Calculated properties

r2SCAN+rVV10 predicts that C8H18N4O6 (P21/c) has a ⟨q_Bader⟩(C) of 1.12 e, a ⟨q_Bader⟩(H) of 0.21 e, a ⟨q_Bader⟩(O) of -1.25 e and a ⟨q_Bader⟩(N) of -1.31 e. DFT (r2SCAN) gives monoclinic Na2PuSnS4 (No. 10) a sulfur 3p occupation number per atom of 4.7 and a normalized first moment of the occupied S 3p projected density of states about E_F of -2.98 eV. r2SCAN shifted to the HSE06 gap gives rhombohedral K3Tl3CoO8 (No. 166) a theoretical E_onset − E_g of 1.02 eV, a direct optical absorption onset E_onset at 10 μm⁻¹ of 3.18 eV, a direct absorption coefficient at 589 nm of 0.30 per μm and a η_max of an ideal 0.5 μm thick solar cell (direct transitions only) of 8.5 %. DFT (r2SCAN) predicts that tetragonal Zr10NiSnSb4 (No. 97) has a zirconium 4d occupation number per atom of 3.2, a normalized first moment of the occupied Zr 4d projected density of states about E_F of -1.67 eV, a nickel 3d occupation number per atom of 8.7, a normalized first moment of the occupied Ni 3d projected density of states about E_F of -1.91 eV, a tin 5s occupation number per atom of 1.3 and a normalized first moment of the occupied Sn 5s projected density of states about E_F of -8.28 eV. hybrid DFT (HSE06) gives monoclinic RuBi4Br2 (No. 12) a theoretical electronic band gap of 1.0 eV. r2SCAN+rVV10 predicts that CsLi2TeCl (I4mm) has an atomic volume of 28 Å3/atom. r2SCAN+U+rVV10 predicts that monoclinic VHCl4 (No. 15) has an electron effective mass m_e* at 20° to [10−1] of 5.1 m₀ and an electron effective mass m_e* at 14° to [101] of 37 m₀. DFT (r2SCAN) predicts that monoclinic HfZrCoSi2 (No. 12) has a DOS at the Fermi level (SOC included) of 0.36 per eV per atom and a cohesion energy calculated with SO coupling of 5.98 eV atom⁻¹.